Calculated properties

Formula	Space group	System	Theory	Remark	Result
ordered Mg0.75Zn0.25O	Cmmm	zinc vacancy	HSE06	further charges may be stable	(2+/-) level relative to the valence band maximum 0.52 eV; (2+/-) level's depth below the conduction band minimum 4.77 eV; (-/2-) level relative to the valence band maximum 0.76 eV; (-/2-) level's depth below the conduction band minimum 4.53 eV
Sr6ScAl(BO3)6	R-3	Mg on Al's site	HSE06	further charges may be stable	(0/-) level relative to the valence band maximum 0.64 eV; (0/-) level's depth below the conduction band minimum 6.26 eV
1T-SnSe2	-	substitutional nickel impurity at the tin site	HSE06	further charges may be stable	(2+/0) level relative to the valence band maximum 0.26 eV; (2+/0) level's depth below the conduction band minimum 1.04 eV; (0/-) level relative to the valence band maximum 0.95 eV; (0/-) level's depth below the conduction band minimum 0.35 eV
Bi2Mg4O9	P-3c1	Gd on Bi's site	HSE06	4f levels left out	(-/2-) level relative to the valence band maximum 1.84 eV; (-/2-) level's depth below the conduction band minimum 1.00 eV
BaSb2O6	P-31m	interstitial O	r²SCAN with HSE06 band edges	-	(+/0) level relative to the valence band maximum 1.69 eV; (+/0) level's depth below the conduction band minimum 3.14 eV; (0/2-) level relative to the valence band maximum 3.67 eV; (0/2-) level's depth below the conduction band minimum 1.16 eV
cubic Y2O3	-	substitutional barium impurity at the yttrium site, site 8a at 0 0 0	r²SCAN with HSE06 band edges	further charges may be stable	(0/-) level relative to the valence band maximum 1.14 eV; (0/-) level's depth below the conduction band minimum 4.51 eV
Rb2WO4	C2/m	substitutional niobium impurity at the tungsten site	DD-RSH-CAM	further charges may be stable	(+/-) level relative to the valence band maximum 3.87 eV; (+/-) level's depth below the conduction band minimum 4.88 eV
alpha-quartz SiO2	P3221	substitutional nitrogen impurity at the oxygen site complexed with a substitutional carbon impurity at the silicon site	HSE06	C_Si–N_O(+2) has rearranged away from the named sites; the host may rearrange around C_Si–N_O(+1)	(2+/+) level relative to the valence band maximum 0.87 eV; (2+/+) level's depth below the conduction band minimum 6.91 eV